crystal; symmetry; theory; result
Sc₂PtCu₂; Immm; r2SCAN meta-GGA; "n(Sc 3d) per atom summed over filled states 1.9; occupied Sc 3d band centre relative to E_F -2.38 eV; n(Pt 5d) per atom summed over filled states 9.1; occupied Pt 5d band centre relative to E_F -3.62 eV; n(Cu 3d) per atom summed over filled states 9.7; occupied Cu 3d band centre relative to E_F -3.51 eV"
LaMg₉Zn₂; I4₁/amd; r2SCAN meta-GGA; "n(La 5d) per atom summed over filled states 3.0; occupied La 5d band centre relative to E_F -1.35 eV; n(La 4f) per atom summed over filled states 0.1; occupied La 4f band centre relative to E_F -0.91 eV; n(Zn 3d) per atom summed over filled states 10; occupied Zn 3d band centre relative to E_F -7.53 eV"
Hf₁₅Zr; P6̄m2; r2SCAN meta-GGA; "n(Hf 5d) per atom summed over filled states 3.0; occupied Hf 5d band centre relative to E_F -1.78 eV; n(Zr 4d) per atom summed over filled states 3.1; occupied Zr 4d band centre relative to E_F -1.73 eV"
LaHfNi₂Al₄; Amm2; r2SCAN meta-GGA; "n(Ni 3d) per atom summed over filled states 8.9; occupied Ni 3d band centre relative to E_F -2.31 eV; n(Al 3p) per atom summed over filled states 2.3; occupied Al 3p band centre relative to E_F -3.12 eV"
wurtzite CdSe; P63mc; r2SCAN+rVV10; "n(Cd 4d) per atom summed over filled states 10; centre of gravity of the occupied Cd 4d states with respect to the top of the valence band -7.85 eV; n(Se 4p) per atom summed over filled states 5.2; centre of gravity of the occupied Se 4p states with respect to the top of the valence band -1.99 eV"
ScCoGe₂; Pbam; r2SCAN meta-GGA; "n(Ge 4p) per atom summed over filled states 2.9; occupied Ge 4p band centre relative to E_F -3.58 eV"
K₃OsH₇; Fmm2; r2SCAN meta-GGA; "n(K 3p) per atom summed over filled states 6.0; centre of gravity of the occupied K 3p states with respect to the top of the valence band -14.00 eV; n(Os 5d) per atom summed over filled states 7.3; centre of gravity of the occupied Os 5d states with respect to the top of the valence band -1.77 eV; n(H 1s) per atom summed over filled states 1.3; centre of gravity of the occupied H 1s states with respect to the top of the valence band -3.17 eV"
YbCmO₄; R3̄m; r2SCAN meta-GGA; "n(Yb 5d) per atom summed over filled states 1.1; occupied Yb 5d band centre relative to E_F -3.23 eV; n(Yb 4f) per atom summed over filled states 13; occupied Yb 4f band centre relative to E_F -1.69 eV; Cm 6d orbital occupancy per atom 1.3; mean energy of the occupied curium 6d states measured from E_F -3.63 eV"
Y₂Mg₃Au₉; C222; r2SCAN meta-GGA; "n(Y 4d) per atom summed over filled states 2.2; occupied Y 4d band centre relative to E_F -2.99 eV; n(Au 5d) per atom summed over filled states 9.7; occupied Au 5d band centre relative to E_F -4.88 eV"
Sc3Ir4In; R-3m; r2SCAN meta-GGA; "n(In 5p) per atom summed over filled states 2.4; occupied In 5p band centre relative to E_F -3.98 eV"
La5Ga2Al; I4/mcm; r2SCAN meta-GGA; "n(La 5d) per atom summed over filled states 2.1; occupied La 5d band centre relative to E_F -1.32 eV; n(La 4f) per atom summed over filled states 0.1; occupied La 4f band centre relative to E_F -0.83 eV; n(Ga 4s) per atom summed over filled states 1.1; occupied Ga 4s band centre relative to E_F -5.89 eV"
K₂MnSnTe₄; I4̄2m; r2SCAN+rVV10; "n(K 3p) per atom summed over filled states 6.0; centre of gravity of the occupied K 3p states with respect to the top of the valence band -13.87 eV; n(Mn 3d) per atom summed over filled states 5.4; centre of gravity of the occupied Mn 3d states with respect to the top of the valence band -2.83 eV; n(Sn 5s) per atom summed over filled states 1.4; centre of gravity of the occupied Sn 5s states with respect to the top of the valence band -7.64 eV"
Ba₂CeSnO₆; Fm3̄m; r2SCAN meta-GGA; "n(Sn 5s) per atom summed over filled states 0.7; centre of gravity of the occupied Sn 5s states with respect to the top of the valence band -5.60 eV; n(Sn 5p) per atom summed over filled states 0.9; centre of gravity of the occupied Sn 5p states with respect to the top of the valence band -3.09 eV; n(O 2p) per atom summed over filled states 5.0; centre of gravity of the occupied O 2p states with respect to the top of the valence band -1.43 eV"
SrMnOS; Cmc2₁; r2SCAN meta-GGA; "n(Mn 3d) per atom summed over filled states 5.3; centre of gravity of the occupied Mn 3d states with respect to the top of the valence band -1.85 eV; n(O 2p) per atom summed over filled states 5.3; centre of gravity of the occupied O 2p states with respect to the top of the valence band -3.27 eV; n(S 3p) per atom summed over filled states 5.3; centre of gravity of the occupied S 3p states with respect to the top of the valence band -2.58 eV"
CaGaF₆; Fm3̄m; r2SCAN meta-GGA; "n(Ga 4s) per atom summed over filled states 0.4; occupied Ga 4s band centre relative to E_F -4.67 eV; n(Ga 4p) per atom summed over filled states 0.5; occupied Ga 4p band centre relative to E_F -2.68 eV; n(F 2p) per atom summed over filled states 5.6; occupied F 2p band centre relative to E_F -1.26 eV"
TiCo₅Ga₂; I4/mmm; r2SCAN meta-GGA; "n(Ga 4p) per atom summed over filled states 2.6; occupied Ga 4p band centre relative to E_F -4.27 eV"
ScAg₆Al₆; Immm; r2SCAN meta-GGA; "n(Sc 3d) per atom summed over filled states 1.9; occupied Sc 3d band centre relative to E_F -1.77 eV; n(Ag 4d) per atom summed over filled states 9.8; occupied Ag 4d band centre relative to E_F -5.86 eV; n(Al 3p) per atom summed over filled states 2.6; occupied Al 3p band centre relative to E_F -4.20 eV"
TaOCl₂; C2/m; r2SCAN+rVV10; "n(Ta 5d) per atom summed over filled states 2.9; centre of gravity of the occupied Ta 5d states with respect to the top of the valence band -3.68 eV; n(O 2p) per atom summed over filled states 4.8; centre of gravity of the occupied O 2p states with respect to the top of the valence band -4.06 eV; n(Cl 3p) per atom summed over filled states 5.3; centre of gravity of the occupied Cl 3p states with respect to the top of the valence band -3.96 eV"
Ag2PbRuBr8; P2/m; r2SCAN+rVV10; "n(Ag 4d) per atom summed over filled states 9.9; occupied Ag 4d band centre relative to E_F -2.66 eV; n(Pb 6s) per atom summed over filled states 2.0; occupied Pb 6s band centre relative to E_F -7.24 eV; n(Pb 6p) per atom summed over filled states 1.4; n(Ru 4d) per atom summed over filled states 6.7"
AuSn₄As₂; P1̄; r2SCAN+rVV10; "n(As 4s) per atom summed over filled states 1.7; occupied As 4s band centre relative to E_F -10.98 eV; n(As 4p) per atom summed over filled states 3.5; occupied As 4p band centre relative to E_F -3.46 eV"
KLi₂SbI₆; R3̄; r2SCAN+rVV10; "n(K 3p) per atom summed over filled states 6.0; centre of gravity of the occupied K 3p states with respect to the top of the valence band -13.16 eV; n(Sb 5s) per atom summed over filled states 2.0; centre of gravity of the occupied Sb 5s states with respect to the top of the valence band -7.90 eV; n(Sb 5p) per atom summed over filled states 2.4; n(I 5p) per atom summed over filled states 5.5"
BiIn2WO8; Cmmm; r2SCAN meta-GGA; "n(In 5p) per atom summed over filled states 0.7; occupied In 5p band centre relative to E_F -4.34 eV; n(W 5d) per atom summed over filled states 3.0; occupied W 5d band centre relative to E_F -5.20 eV; n(O 2p) per atom summed over filled states 4.9; occupied O 2p band centre relative to E_F -3.37 eV"
Mg₂FeH₆; Fm3̄m; r2SCAN meta-GGA; "n(Fe 3d) per atom summed over filled states 7.4; centre of gravity of the occupied Fe 3d states with respect to the top of the valence band -0.92 eV; n(H 1s) per atom summed over filled states 1.4; centre of gravity of the occupied H 1s states with respect to the top of the valence band -4.05 eV"
C₁₉H₁₆N₂O₂; P1̄; r2SCAN+rVV10; "n(N 2p) per atom summed over filled states 3.3; centre of gravity of the occupied N 2p states with respect to the top of the valence band -3.64 eV"
PrC₆N₉; Cmcm; r2SCAN meta-GGA; "n(Pr 5d) per atom summed over filled states 1.2; centre of gravity of the occupied Pr 5d states with respect to the top of the valence band -4.07 eV; n(C 2p) per atom summed over filled states 2.1; centre of gravity of the occupied C 2p states with respect to the top of the valence band -4.51 eV; n(N 2p) per atom summed over filled states 3.7; centre of gravity of the occupied N 2p states with respect to the top of the valence band -3.36 eV"
Sc₁₀Bi₃Te₃; P6̄2m; r2SCAN meta-GGA; "n(Te 5s) per atom summed over filled states 1.7; occupied Te 5s band centre relative to E_F -13.06 eV; n(Te 5p) per atom summed over filled states 4.5; occupied Te 5p band centre relative to E_F -4.89 eV"
Ta₄Ga₂CN; P3̄m1; r2SCAN meta-GGA; "n(Ta 5d) per atom summed over filled states 3.7; occupied Ta 5d band centre relative to E_F -3.46 eV; n(Ga 4s) per atom summed over filled states 1.1; occupied Ga 4s band centre relative to E_F -7.11 eV; n(Ga 4p) per atom summed over filled states 2.2; occupied Ga 4p band centre relative to E_F -3.85 eV"
Ag2Zr(BO3)2; C2/m; r2SCAN meta-GGA; "n(O 2p) per atom summed over filled states 5.0; centre of gravity of the occupied O 2p states with respect to the top of the valence band -3.46 eV"
C12H8CuN4O2; P21; r2SCAN+rVV10; "n(Cu 3d) per atom summed over filled states 9.3; centre of gravity of the occupied Cu 3d states with respect to the top of the valence band -2.14 eV; n(C 2p) per atom summed over filled states 2.7; centre of gravity of the occupied C 2p states with respect to the top of the valence band -5.47 eV; n(O 2p) per atom summed over filled states 4.7; centre of gravity of the occupied O 2p states with respect to the top of the valence band -4.36 eV"
Cs2MnTe3; Cmcm; r2SCAN+rVV10; "n(Te 5p) per atom summed over filled states 4.8; occupied Te 5p band centre relative to E_F -1.83 eV"
Mg₂TiRh₄Ge; P4/mmm; r2SCAN meta-GGA; "n(Ti 3d) per atom summed over filled states 2.7; occupied Ti 3d band centre relative to E_F -3.03 eV; n(Rh 4d) per atom summed over filled states 8.6; occupied Rh 4d band centre relative to E_F -3.15 eV; n(Ge 4s) per atom summed over filled states 1.4; occupied Ge 4s band centre relative to E_F -10.13 eV"
K₂MoO₃S; C2/m; r2SCAN meta-GGA; "n(K 3p) per atom summed over filled states 6.0; centre of gravity of the occupied K 3p states with respect to the top of the valence band -12.12 eV; n(Mo 4d) per atom summed over filled states 3.7; centre of gravity of the occupied Mo 4d states with respect to the top of the valence band -4.01 eV; n(O 2p) per atom summed over filled states 4.8; centre of gravity of the occupied O 2p states with respect to the top of the valence band -2.68 eV"